First-principles data

formula & space group & functional & remark & mixing energy relative to Sb and Ge in the R$\bar{3}$m structure [meV per atom] \\
\hline
Ge$_5$Sb$_3$ & Pm$\bar{3}$m & DFT-PBEsol & doubtful: the cell and its end members may not have kept one structure & 28.35 \\
Ge$_7$Sb & R3m & LDA (VWN) & doubtful: it includes the strain energy of another functional's geometry & 45.68 \\